## orthorhombic HfZrO4 in Cmmm
PET-OMAD-S (machine-learned potential) results
mean atomic volume: 12.5 A^3/atom

## Si3P4 in P63/m, at 1.5 GPa
GGA-PBE results
mean atomic volume: 21.4 A^3/atom

## monoclinic HfZr3Se8 in C2/m
SevenNet-l3i5 (machine-learned potential) results
remark: doubtful: it relaxed to a cell whose proportions differ from the given one's by over 8%
mean atomic volume: 23.2 A^3/atom

## orthorhombic SnPdS2 in Imma
r²SCAN results
mean atomic volume: 21.9 A^3/atom